DFT results

HSE06 gives rhombohedral BiGaF6 [R-3] a calculated energy band gap of 6.44 eV.
PET-OMat-S (machine-learned potential) gives orthorhombic Sc3Ru2Ni [Cmmm] a mean atomic volume of 16.3 Å^3/atom.
PBEsol gives RbAlIn2I6 [R3] a frequency of the lowest Γ-point optical mode (negative values denote imaginary frequencies) of 21.94 1/cm.
r2SCAN predicts that orthorhombic Sc2CuGa3 [Pmm2] has a mean density of states in a window of roughly ±0.4 eV centred on EF of 0.495 states/eV per atom.
MACE-MPA-0 (machine-learned potential) predicts that hexagonal Pt6Ge2S [P-62m] (remark: doubtful: it relaxed to a cell whose proportions differ from the given one's by over 8%) has a frequency of the lowest Γ-point optical mode (negative values denote imaginary frequencies) of -46.15 1/cm.
r2SCAN predicts that B11 TiAg [P4/nmm] has a calculated energy band gap of 0.00 eV.
PBEsol predicts that rhombohedral SrThBr6 [R-3] (under biaxial strain of +1% in the (0001) plane) has a static dielectric constant κ of 7.8.
PET-MAD-S 1.6 (machine-learned potential) gives hexagonal LiBeAs [P6_3mc] a frequency of the lowest Γ-point optical mode (negative values denote imaginary frequencies) of 148.2 1/cm.